## a-InGaO (In:Ga = 1:2), In atom (bonded to 5 O; 3.99 Å from the defect) at interstitial H (charge -1; as a hydroxyl; nearest metals Ga at 2.4 Å, Ga at 2.5 Å, Ga at 2.5 Å, In at 2.9 Å and Ga at 3.2 Å)
HSE06 on r2SCAN geometries results
remark: such values missed their lab check, which had only other elements; a learned potential made the glass; metals trap two of the electrons, and in HSE06 such forms are almost never as stable as charge +1
C_Q (e²qQ/h) of ¹¹⁵In: -347 MHz

## amorphous In-Zn oxide (In:Zn = 1:2), In atom (bonded to 5 O; 3.13 Å from the defect) at an O vacancy with two H 4.3 Å away (charge 0; as two H on metals; the missing O was bonded to 4 In; the metals nearest to the vacant site are In at 2.2 Å, In at 2.7 Å, In at 2.7 Å, In at 2.9 Å and Zn at 3.0 Å)
HSE06 on r2SCAN geometries results
remark: such values missed their lab check, which had only other elements; a learned potential made the glass; includes a lasting rearrangement of the glass
C_Q (e²qQ/h) of ¹¹⁵In: -332 MHz

## a-InGaO (In:Ga = 2:1), In atom (bonded to 6 O at 2.06 to 2.36 Å), defect-free, quenched sample 3
HSE06 on r2SCAN geometries results
remark: such values missed their lab check, which had only other elements; a learned potential made the glass
C_Q (e²qQ/h) of ¹¹⁵In: 321 MHz

## a-InZnO (In:Zn = 5:1), In atom (bonded to 5 O; 2.74 Å from the defect) at an O vacancy holding two H (charge +2; as one H on metal and a hydroxyl; the missing O was bonded to 3 In; nearest metals In at 2.0 Å, In at 2.1 Å, In at 2.3 Å, Zn at 3.4 Å and In at 3.6 Å)
HSE06 on r2SCAN geometries results
remark: such values missed their lab check, which had only other elements; a learned potential made the glass
C_Q (e²qQ/h) of ¹¹⁵In: -141 MHz

## a-InGaO (In:Ga = 3:1), In atom (bonded to 6 O at 2.06 to 2.36 Å), defect-free, quenched sample 8
HSE06 on r2SCAN geometries results
remark: such values missed their lab check, which had only other elements; a learned potential made the glass
C_Q (e²qQ/h) of ¹¹⁵In: -217 MHz

## non-crystalline In–Ga–Zn oxide with [In]:[Ga]:[Zn] = 2:3:1, In atom (bonded to 5 O; to 6 O without the defect; 2.55 Å from the defect) at an O vacancy holding one H (charge +1; as H on metal; the missing O was bonded to 2 In and 1 Ga; nearest metals Ga at 1.9 Å, In at 1.9 Å, In at 2.5 Å, Ga at 2.9 Å and Zn at 3.0 Å)
r²SCAN results
remark: such values missed their lab check, which had only other elements; a learned potential made the glass
C_Q (e²qQ/h) of ¹¹⁵In: 236 MHz
asymmetry parameter of the nuclear quadrupole interaction: 0.76

## a-InZnO (In:Zn = 2:1), In atom (bonded to 4 O at 2.04 to 2.07 Å), defect-free, quenched sample 3
r²SCAN results
remark: such values missed their lab check, which had only other elements; a learned potential made the glass
C_Q (e²qQ/h) of ¹¹⁵In: 307 MHz
asymmetry parameter of the nuclear quadrupole interaction: 0.27

## amorphous In-Zn oxide (In:Zn = 1:1), In atom (bonded to 5 O at 2.04 to 2.22 Å), defect-free, quenched sample 6
HSE06 on r2SCAN geometries results
remark: such values missed their lab check, which had only other elements; a learned potential made the glass
C_Q (e²qQ/h) of ¹¹⁵In: -286 MHz

## amorphous In-Ga-Zn oxide (In:Ga:Zn = 3:2:1), In atom (bonded to 6 O; 3.11 Å from the defect) at an O vacancy holding one H (charge -1; as H on metal; the missing O was bonded to 1 In, 1 Ga and 1 Zn; nearest metals In at 1.7 Å, Ga at 1.8 Å, Ga at 2.7 Å, Ga at 3.1 Å and In at 3.7 Å)
r²SCAN results
remark: such values missed their lab check, which had only other elements; a learned potential made the glass; metals trap two of the electrons, and in HSE06 such forms are almost never as stable as charge +1; includes a lasting rearrangement of the glass; the sign means little, as η is near 1
C_Q (e²qQ/h) of ¹¹⁵In: -161 MHz
asymmetry parameter of the nuclear quadrupole interaction: 0.93

## non-crystalline In–Ga–Zn oxide with [In]:[Ga]:[Zn] = 10:1:1, In atom (bonded to 5 O; 3.14 Å from the defect) at interstitial H (charge +1; as a hydroxyl; nearest metals In at 2.7 Å, In at 2.7 Å, In at 2.9 Å, Zn at 3.1 Å and In at 3.1 Å)
HSE06 on r2SCAN geometries results
remark: such values missed their lab check, which had only other elements; a learned potential made the glass
C_Q (e²qQ/h) of ¹¹⁵In: 162 MHz

## non-crystalline In–Ga–Zn oxide with [In]:[Ga]:[Zn] = 4:1:1, In atom (bonded to 5 O; 2.69 Å from the defect) at interstitial H (charge -1; as a hydroxyl; nearest metals In at 2.6 Å, In at 2.7 Å, In at 2.8 Å, Zn at 3.2 Å and In at 3.2 Å)
HSE06 on r2SCAN geometries results
remark: such values missed their lab check, which had only other elements; a learned potential made the glass; it may ionize in a larger cell; metals trap two of the electrons, and in HSE06 such forms are almost never as stable as charge +1
C_Q (e²qQ/h) of ¹¹⁵In: 202 MHz

## a-InGaO (In:Ga = 1:1), In atom (bonded to 5 O at 2.05 to 2.16 Å), defect-free, quenched sample 8
HSE06 on r2SCAN geometries results
remark: such values missed their lab check, which had only other elements; a learned potential made the glass
C_Q (e²qQ/h) of ¹¹⁵In: 280 MHz

## non-crystalline In–Ga–Zn oxide with [In]:[Ga]:[Zn] = 3:1:1, In atom (bonded to 5 O at 2.08 to 2.20 Å), defect-free, quenched sample 6
HSE06 on r2SCAN geometries results
remark: such values missed their lab check, which had only other elements; a learned potential made the glass
C_Q (e²qQ/h) of ¹¹⁵In: 171 MHz

## amorphous InGaZnO4 of low density (5.24 g/cm³), In atom (with a share of the trapped electrons; neighbours O at 2.12, 2.12, 2.16 and 2.50 Å; nearest metal Zn at 2.69 Å; 1.7 Å from the defect) at an O vacancy with one H 2.5 Å away (charge -1; as H on metal; the missing O was bonded to 2 In and 2 Zn; the metals nearest to the vacant site are In at 1.7 Å, Zn at 1.8 Å, In at 2.1 Å, Zn at 2.3 Å and Ga at 3.4 Å)
LAK on r2SCAN geometries results
remark: such values missed their lab check, which had only other elements; a learned potential made the glass; it may ionize in a larger cell; metals trap two of the electrons, and in HSE06 such forms are almost never as stable as charge +1
C_Q (e²qQ/h) of ¹¹⁵In: -326 MHz
asymmetry parameter of the nuclear quadrupole interaction: 0.51

## non-crystalline In–Ga–Zn oxide with [In]:[Ga]:[Zn] = 2:1:1, In atom (bonded to 5 O; 3.00 Å from the defect) at an O vacancy (charge 0; the missing O was bonded to 1 In and 2 Ga; nearest metals Ga at 1.1 Å, Ga at 1.7 Å, In at 2.6 Å, In at 3.0 Å and Zn at 3.3 Å)
LAK on r2SCAN geometries results
remark: such values missed their lab check, which had only other elements; a learned potential made the glass
C_Q (e²qQ/h) of ¹¹⁵In: -187 MHz

## a-InGaO (In:Ga = 1:5), In atom (bonded to 5 O; 2.59 Å from the defect) at an O vacancy holding one H (charge +1; as H on metal; the missing O was bonded to 1 In and 2 Ga; nearest metals Ga at 1.7 Å, Ga at 1.8 Å, In at 2.6 Å, Ga at 3.3 Å and In at 3.7 Å)
LAK on r2SCAN geometries results
remark: such values missed their lab check, which had only other elements; a learned potential made the glass
C_Q (e²qQ/h) of ¹¹⁵In: -268 MHz